Calculated properties

With binary-encounter-Bethe (BEB) theory on Hartree-Fock orbitals with an ωB97M-V threshold, we obtain for gaseous RhF(NH2) (name: amidofluororhodium) (remark: not checked against measurements; its ionization threshold is unsure; Hartree-Fock's electronic state may differ from DFT's; a ground state's spin is unsure) a total ionization cross section at an incident electron energy of 10 eV of 0.0468 Å², a total ionization cross section at an incident electron energy of 12 eV of 0.263 Å², a total ionization cross section at an incident electron energy of 15 eV of 0.838 Å², a total ionization cross section at an incident electron energy of 20 eV of 2.36 Å², a total ionization cross section at an incident electron energy of 30 eV of 4.84 Å² and a total ionization cross section at an incident electron energy of 50 eV of 7.15 Å².

Calculations on the reaction Hf(NMe2)4 → Hf(NMe2)3* + NMe2* (Hf(NMe2)4 = tetrakis(dimethylamido)hafnium) at a full inhibitor layer of butyl(dimethylamino)dimethylsilane (bound by SiMe2(nBu)(NMe2) → SiC8H20N* + ½ H2; 1.3 per nm²) on clean (111) surface of copper (lateral cell area: 1.48 nm²) with r²SCAN+rVV10 (remark: not checked against measurements; the inhibitors move aside, over an unknown barrier) yield an energy change of reaction from isolated reactants to adsorbed products of 0.22 eV.

With rev-vdW-DF2//r²SCAN+rVV10, we obtain for the reaction O-H* + TiCl4 → O-TiCl3* + HCl (first ligand exchange) on hydroxylated anatase-phase TiO2 (001), terminal OH site density 4.7 per nm² (1.28 nm² slab cell) (remark: not checked against measurements; a more strongly bound state lies off this path) a ΔE_ads before reaction (negative if bound) of -0.64 eV.

Calculations on gaseous AsF5⁻ (doublet, anion of: arsenic pentafluoride) with ωB97X-D3(BJ) yield a Hirshfeld charge on As of 0.41 e, a Hirshfeld q_min(F) of -0.29 e, a most positive stockholder (Hirshfeld) charge of any F atom of -0.24 e, a Hirshfeld ρs(As) of 0.51, a lowest Hirshfeld spin population on a single F atom of 0.00 and a highest Hirshfeld atomic spin density on any F atom of 0.12.

With B2GP-PLYP-D3(BJ)//ωB97X-D3(BJ), we obtain for the gas-phase ion-pair formation e⁻ + Mo(iPrCp)2 → Mo(iPrCp)⁺ (rearranged) + iPrCp⁻ + e⁻ (remark: not checked against measurements) a minimum energy thermochemically required for the reaction at 0 K of 9.39 eV.

With transition-state theory on ωB97M(2)//PBE0-D3(BJ), we obtain for the gas-phase reaction Zr(NMe2)3(O2CH) → ZrH(NMe2)3 + CO2 (remark: not checked against measurements; the saddle lies below the separated products) a log10 of the high-pressure-limit rate constant in s⁻¹ at 200 °C of -7.0, a log10 of the high-pressure-limit rate constant in s⁻¹ at 300 °C of -3.5 and a log10 of the high-pressure-limit rate constant in s⁻¹ at 400 °C of -0.9.

Calculations on the gas-phase reaction Zr(N(CH3)2)4 + cyclo[NHSiH2NHSiH2] → Zr(cyclo[NSiH2NHSiH2])(N(CH3)2)3 + HN(CH3)2 (second reactant: a molecular model of a silazane ring of two Si; surface modeled: silicon nitride) with PW6B95-D3(BJ)//ωB97X-D3(BJ) (remark: not checked against measurements; a structure keeps a stray imaginary mode) yield a Δ‡H at 298 K (singlet PES, referenced to separated reactants) of -7.5 kJ mol⁻¹.

With DFT (PBEsol), we obtain for CaMg2 (P6_3/mmc, no. 194) (relaxed using the r2SCAN functional) a Sharvin conductance per unit area through the (0001) plane of 0.490 ×10¹⁵ S/m², a Sharvin conductance per unit area through the (10-10) plane of 0.457 ×10¹⁵ S/m², a Sharvin conductance per unit area through the (11-20) plane of 0.478 ×10¹⁵ S/m² and a Sharvin conductance per unit area through the (10-11) plane of 0.485 ×10¹⁵ S/m².

Calculations on the aqueous cleavage of the Si-O bond of Si(C3H7)(OH)2-OSiH3 (a cluster model of a low-k film or a silane's monolayer) by HF with H3O⁺ (associative reaction path, 1 M etchant as a preformed complex, 3 added explicit waters) with PBE0-D3(BJ)/SMD//B3LYP-D4 (remark: this method missed its lab check) yield a Gibbs free energy of association of the separated reactants into the reactant complex at 25 °C of 15.9 kJ mol⁻¹, a Gibbs energy change at 25 °C on going from the separated reactants to transition state 1 (Si-F formation accompanied by 3 H transfers) of 71.5 kJ mol⁻¹, a ΔG(INT1, adduct) at 25 °C relative to separated reactants of 34.3 kJ mol⁻¹, a ΔG(separated reactants → TS2) at 25 °C with 2 H transfers in TS2 of 56.8 kJ mol⁻¹, a second-intermediate free energy referenced to the free reactants (adduct, 25 °C) of 56.9 kJ mol⁻¹ and a free energy of the product complex with respect to the isolated reactants at 25 °C of 3.7 kJ mol⁻¹.

Calculations on aqueous [Zn(C2H3O2)2(H2O)4] (octahedral, singlet, ligand bound by 2 carboxyl O; ligand, in any protonation state: acetate) with ωB97M-V/SMD//B3LYP-D4 with no outer waters yield a HOMO energy of -10.196 eV, an E(LUMO) (may correspond to a diffuse state) of 0.564 eV, a ΔE_solv (continuum model) of -135.2 kJ mol⁻¹ and a total dipole moment of 12.65 D.

Calculations on the gas-phase dissociative ionization e⁻ + ZnH(NEtMe) → Zn(NEtMe) + H⁺ + 2 e⁻ with CCSD(T)//ωB97X-D3(BJ) (remark: not checked against measurements) yield a minimum energy thermochemically required for the reaction at 0 K of 17.12 eV.

Calculations on Sr-doped rocksalt ZnO with 25% of the cation sites substituted (fully relaxed, single Zn36Sr12O48 SQS) with HSE06 on r²SCAN+rVV10 geometries (remark: the same calculation in r2SCAN+rVV10 missed its lab check) yield an energy relative to the wurtzite phase of 205.5 meV per formula unit.

Calculations on oxygen vacancy in amorphous indium–gallium oxide (In:Ga atomic ratio 3:1) (realization no. 5 of the 180-atom cell) with HISS + transition-state theory with r²SCAN prefactors (remark: a learned potential made the glass; not checked against measurements; corrected for the glass's own relaxation) yield an activation energy of diffusion for the defect in the +2 charge state, 100–400 °C of 1.91 eV and a log₁₀(D₀ / cm² s⁻¹) for charge state +2, 100–400 °C of 0.0.

Calculations on HgCl2(cr) (4 formula units per primitive unit cell of the Pnma molecular crystal) with r²SCAN-D4//rev-vdW-DF2 (remark: the same calculation in rev-vdW-DF2 missed its lab check on differences between like compounds; melting and decomposition are ignored) yield a base-10 logarithm of the vapor pressure in Pa at 25 °C of -1.0, a base-10 logarithm of the vapor pressure in Pa at 50 °C of 0.1, a base-10 logarithm of the vapor pressure in Pa at 100 °C of 1.8, a base-10 logarithm of the vapor pressure in Pa at 150 °C of 3.1 and a sublimation temperature at 1 Torr vapor pressure of 385 K.

Calculations on the Al knock-on in aluminium nitride (AlN) (P6_3mc, no. 186) (wurtzite phase, primary knock-on atom with 4 N nearest neighbors, 192-atom simulation cell, T = 0 K, initial velocity along [0.91 -0.22 -0.69 -1], 48° from the vector to a nearest neighbor, aimed 0.9 Å wide of the N atom 4.3 Å ahead, one 42.8 eV recoil event) with PBEsol on r²SCAN geometries (remark: not checked against measurements) yield an excess energy of the relaxed damaged cell over the undamaged cell of 10.88 eV.

Calculations on the gas-phase dissociative ionization e⁻ + Zn(OH) → Zn⁺ + OH + 2 e⁻ with B2GP-PLYP-D3(BJ)//ωB97X-D3(BJ) (remark: not checked against measurements) yield a minimum energy thermochemically required for the reaction at 0 K of 11.09 eV.

With HSE06-D3(BJ)//r²SCAN+rVV10, we obtain for the reaction ZnCl2(NH3)* + 2 H* (on O) → Zn vacancy holding 2 H + ZnCl2(NH3)(g) at a top Zn atom (originally bonded to 3 O) on wurtzite-type ZnO(10-10), clean surface (lateral cell area of 1.34 nm²) (remark: not checked against measurements; a state may be metastable) an energy cost of releasing the etch product from the surface into the gas phase of 3.36 eV.

Calculations on initially bare Ru(0001), after adsorbing 5.3 F per nm² (0.76 nm² cell) with RPBE//r²SCAN+rVV10 (remark: r2SCAN+rVV10 missed its lab check on level shifts) yield a work function Φ of 5.58 eV and a work function change relative to the unmodified surface of 0.78 eV.

Calculations on a single Mg atom adsorbed on the bare (001) surface of W2N in the tetragonal β-Mo2N structure with rev-vdW-DF2 (remark: the surface is metastable, as it has a lower form) yield an adatom–N bond length (shortest) at the lowest-barrier diffusion transition state of 2.74 angstrom, a transition-state height above the clean surface's topmost atom, for the lowest-barrier hop of 2.11 angstrom, a Bader charge at the transition state for the most favourable hop of 0.78 e and an abs(μ_spin) on the adatom (Hirshfeld, easiest-hop saddle) of 0.00 Bohr magnetons.

Calculations on the oxidation of the Si-H bond in the SiGe cluster model Si(GeH3)2(SiH3)-H by aqueous peracetic acid (oxidation by a one-step mechanism, 1 mol dm⁻³ etchant, 3 explicit water molecules added) with r²SCAN-D4/SMD//B3LYP-D4 (remark: this method missed its lab check; B3LYP-D4 and ωB97M-V disagree, so the saddle may be misplaced) yield a ΔG‡ at 25 °C (maximum rise in G from the reactants or any prior minimum) of 73.8 kJ mol⁻¹ and a log₁₀(k_TST/s⁻¹) per bond (25 °C, [etchant] = 1 M) of -0.1.

With harmonic transition-state theory on optB88-vdW//rev-vdW-DF2, we obtain for the dissociation of adsorbed SiF2CH3 into adsorbed CH3 and SiF2 on the Si-terminated NiSi2(111) surface (remark: the same calculation in rev-vdW-DF2 missed its lab check on barriers) a log10 kf(200 °C) in s⁻¹ of -5.2, a log10 kf(300 °C) in s⁻¹ of -2.2, a log10 kf(400 °C) in s⁻¹ of -0.1 and a log10 of the reverse rate constant in s⁻¹ at 300 °C, per site at unit coverages of 0.4.

Calculations on an O atom (bonded to 3 In and 1 Zn; 3.40 Å from the defect) at an O vacancy (charge +2; the missing O was bonded to 2 In and 1 Zn; nearest metals Zn at 2.0 Å, In at 2.3 Å, In at 2.6 Å, Ga at 3.2 Å and Zn at 3.3 Å) in amorphous In-Ga-Zn oxide (In:Ga:Zn = 3:1:2) with HSE06 on r²SCAN geometries (remark: such values missed their lab check; a learned potential made the glass) yield an oxygen-17 quadrupolar coupling C_Q of -1.33 MHz.

Calculations on a pseudomorphic W overlayer on Rh(110) with r²SCAN+rVV10 (remark: this method missed its lab check on wetting; the slab's magnetism may be an artefact) yield an energy per atom to add ML 1, referenced to strain-free bulk metal (negative if wetting) of 0.43 eV, an incremental formation energy per atom of layer 2 vs. unstrained bulk metal of 0.49 eV, an incremental formation energy per atom of layer 3 vs. unstrained bulk metal of 0.43 eV, an energy per unit area to cover the bare substrate with one monolayer taken from the bulk metal of 0.68 J m-2, a cohesive energy per atom of the first monolayer on the substrate, including film–substrate bonding, vs. free atoms (positive = bound) of 7.92 eV and an energy of the substrate-capped first monolayer relative to the uncapped overlayer, per film atom of -0.99 eV.

Calculations on the reaction SiH4(g) + H* → SiH3* + H2(g) (exchange with a surface group; the molecule's Si atom gives one of its own H atoms to the leaving group, and takes the surface's) at a surface Si atom on H-passivated Si(111) (1.15 nm² slab cell) with transition-state theory on r²SCAN+rVV10 (remark: not checked against measurements) yield a log10 r (r in s⁻¹ per free site), from the gas phase at 1 Torr and 400 °C of -11.0, a log10 r (r in s⁻¹ per free site), from the gas phase at 1 Torr and 600 °C of -7.0, a log10 r (r in s⁻¹ per free site), from the gas phase at 1 Torr and 800 °C of -4.5 and a log10 r (r in s⁻¹ per free site), from the gas phase at 1 Torr and 1000 °C of -2.7.

Calculations on gaseous TiCl2(NH2)2⁺ (doublet, cation of: diamidodichlorotitanium) with ωB97X-D3(BJ) yield a Hirshfeld charge on Ti of 0.60 e, a Hirshfeld atomic charge of each Cl of -0.04 e, a lowest Hirshfeld charge on a single amido ligand of 0.14 e, a most positive Hirshfeld partial charge on a single amido (NH₂) ligand of 0.33 e, a Hirshfeld ρs(Ti) of -0.13 and a Hirshfeld spin population on each Cl atom of 0.01.

Calculations on W on the Hf site next to a Zr-site vacancy in hafnium zirconate (HfZrO4) (Pc, no. 7) (ordered alloy, ground-state structure in each charge state) with r2SCAN meta-GGA (remark: the supercell may bias an open shell's anisotropy; not checked against measurements) yield a lowest of the three principal elastic dipole components, charge -4, Fermi level pinned to the VBM (positive = lattice dilation) of 0.1 eV, an intermediate principal value of the force dipole tensor (elastic dipole, positive for dilation of the crystal) in the -4 charge state, EF at the valence band top of 14.6 eV and a maximum eigenvalue of the elastic dipole tensor Pij for q = -4 and EF = E_VBM (positive = expansive) of 17.4 eV.

Calculations on corundum-type gallium sesquioxide with r2SCAN meta-GGA yield a highest phonon frequency ν_max of 21.3 THz, a direction-averaged vST of 3.88 km/s, an angle-averaged fast transverse acoustic (FTA) wave speed of 4.29 km/s and a direction-averaged vLA of 7.74 km/s.

Calculations on an intermediate of the gas-phase ligand exchange Nb((CH3)3CN)(N(CH3)2)3 + BH3 → NbH((CH3)3CN)(N(CH3)2)2 + BH2N(CH3)2 (total spin 0, having both the existing and the new bonds) with PW6B95-D3(BJ)//ωB97X-D3(BJ) (remark: not checked against measurements) yield a relative enthalpy at 298 K (vs. separated reactants) of -199.7 kJ mol⁻¹.

With harmonic transition-state theory on rev-vdW-DF2, we obtain for the reaction MoH2Cp2* → MoH2(cyclo[CCHCHCHCH])(Cp)* + H* on Mo(110) precovered with 11.4 O per nm² (1.75 nm² cell) (remark: this method missed its lab check on clean surfaces' barriers; the layer has a lower arrangement that the search missed; the barrier may be far too high, as the path may not begin at the reactant's lowest pose; the layer rearranges into a higher form than its reference, and a lower one may exist; may be too fast, as any rise to the separated fragments isn't counted) a log10 kf(200 °C) in s⁻¹ of 0.7, a log10 kf(300 °C) in s⁻¹ of 3.2, a log10 kf(400 °C) in s⁻¹ of 4.9 and a base-10 logarithm of the reaction probability per incident gas molecule at 300 °C, if not blocked by the layer of 0.0.

With DD-PBE0, we obtain for STHs (O-O peroxide defect, q = +2) in a-In-Zn-O (In/Zn = 1/2) (on atoms within a few Å of an O site at the top of the valence band, originally bonded to Zn at 1.91 Å, Zn at 2.00 Å, In at 2.11 Å, Zn at 2.40 Å) (remark: a learned potential made the glass; not checked against measurements, and a related check on crystals missed; one site in one model) an Ec − ε(+2/0) of 1.53 eV and an ε(+2/0) − Ev of 1.14 eV.

With r2SCAN meta-GGA, we obtain for tetragonal (P42/nmc) ZrO2 with Ga on 3.12% of the cation sites and Nb on 3.12% of the cation sites (stress-free, one quasi-random Zr30GaNbO64 cell) (remark: not checked against measurements) a mean electronic dielectric constant of 5.08.

With scalar-relativistic ωB97M-V, we obtain for an isolated pair of neutral I and Cs atoms (lowest electronic state found, spin-unrestricted) (remark: unlike r2SCAN's) a number of excess majority-spin electrons at a distance of 0.6 Å of 4 and a number of excess majority-spin electrons at a distance of 1.6 Å of 0.00.